Q: What does PBEsol+D3 give for a freestanding sheet of 6H-CdI2 (P3m1, #156) (3 layers)?
A: The calculated band gap is 2.24 eV.
In the lab, bulk CdI2 (phase not stated) shows a band gap of 3.1 eV (bulk).

Task: estimate the HSE06 hybrid DFT result for a freestanding sheet of GeSSe (P3m1, #156) (2 layers).
Answer: calculated band gap 0.62 eV